Calculated properties

When a Co atom (bonded to H and 6 C, and to 2 Si of the surface) of intact adsorbed CoCp2 on bare NiSi(010), in the setting Pnma, whose b is the shortest axis (coverage 0.89 per nm²) is calculated with r2SCAN on r2SCAN+rVV10 geometries (remark: the thin slab distorts; the surface is metastable, as it has a lower form; partly dissociated, with a bond stretched by over 18%; a bond of the surface opens), the Bader atomic charge q(Co) in the electronic ground state is 0.21 e, the Bader charge on core-ionised Co, counting the hole's positive charge is 0.16 e and the change in adsorbate Bader electron population from the ground state to the core-hole state (overestimates electron transfer) is 1.01.
We ran r2SCAN on Co at a substitutional site in cubic gold in Fm-3m and found that its Bader charge on Co is 0.66 e, its μ(Co) is 2.06 Bohr magnetons and its shortest cobalt-gold distance is 2.86 angstrom.
We ran r2SCAN on r2SCAN+rVV10 geometries on a Co atom (bonded to 4 C, and to 2 Ir of the surface) of intact adsorbed dicobalt hexacarbonyl tert-butylacetylene on bare Ir(111) (coverage 0.63 per nm²) (remark: partly dissociated, with a bond stretched by over 18%; at best metastable, as a reacted form is lower) and found that its Bader atomic charge q(Co) in the electronic ground state is 0.55 e, its Bader charge on core-ionised Co, counting the hole's positive charge is 0.39 e and its change in adsorbate Bader electron population from the ground state to the core-hole state (overestimates electron transfer) is 0.96.
We ran r2SCAN on r2SCAN+rVV10 geometries on a surface Co atom (bonded to 9 Co, and to O of the adsorbate; 0.1 Å above the adsorbate-free surface's top heavy atom; one of 2 alike) beside the adsorbed product of the step H2O → OH* + H* (H2O dissociates at a bond to H) on bare Co(0001) surface (adsorbed at an areal density of 1.19/nm²) (remark: the product may have lower forms) and found that its Bader atomic charge q(Co) in the electronic ground state is 0.20 e, its Bader charge on core-ionised Co, counting the hole's positive charge is 0.06 e, its Co atomic spin moment (ground state) is 1.92 Bohr magnetons and its local spin moment of Co in the presence of the core hole is 0.60 Bohr magnetons.
When Co on the Ta site in hexagonal tantalum(III) nitride in P-62m (lowest-energy inequivalent site) is calculated with r2SCAN, the Bader charge on Co is 0.62 e, the μ(Co) is 1.87 Bohr magnetons, the relaxation volume is -2.7 Å3 and the shortest cobalt-nitrogen distance is 2.02 angstrom.
When an extra Co atom in amorphous Ge2As3Se5 (charge +2, mean over cells' lowest sites) is calculated with r2SCAN (remark: a learned potential made the glass; the guest binds to a flaw of the glass in some cells), the Bader charge of Co is 0.53 e and the total magnetization is 1 Bohr magnetons.
We ran r2SCAN on one extra Co atom in carbon-doped silicon oxide (SiCOH) with a 1:3 methyl-to-Si ratio (q = 0, mean over supercells) (remark: the glass is a bond-switching model) and found that its Bader charge of Co in the initial state of the migration is 0.84 e, its N↑ − N↓ in the initial state of migration is 3 Bohr magnetons, its closest-atom distance from Co at the starting site for migration is 1.74 angstrom and its deformation energy of the glass, initial site of the hop is 5.51 eV.
We ran r2SCAN on an excess Co atom in non-crystalline As2Se3 (q = +2, average of the lowest-energy sites of the cells) (remark: a learned potential made the glass; the guest binds to a flaw of the glass in some cells) and found that its Bader charge of Co is 0.68 e and its total magnetization is 2 Bohr magnetons.